Computed values

[DFT-PBEsol] GeHf2NiSi [#12]: formation enthalpy = -0.87 eV per atom